Computed values

| crystal | case | method | remark | result |
|---|---|---|---|---|
| RuCp2 adsorbed on bare cubic TaN(100), distorted | coverage 0.65 per nm², intact | r2SCAN+rVV10 | the thin slab distorts; the surface is metastable, as it has a lower form | distortion energy of the surface on adsorption 0.04 eV; adsorbate preparation energy 0.01 eV; E_int between the deformed adsorbate and surface -0.94 eV; nonlocal correlation contribution to the adsorption energy (dispersion) -0.55 eV |
| CF₄ on the clean bixbyite In₂O₃(111) surface | molecular adsorbate, areal density 0.56 nm⁻² | r2SCAN+rVV10 | - | distortion energy of the surface on adsorption 0.00 eV; adsorbate preparation energy 0.01 eV; E_int between the deformed adsorbate and surface -0.38 eV; nonlocal correlation contribution to the adsorption energy (dispersion) -0.22 eV; change in zero-point vibrational energy on adsorption 0.01 eV; maximum harmonic frequency of the adsorbate 1280 cm^-1 |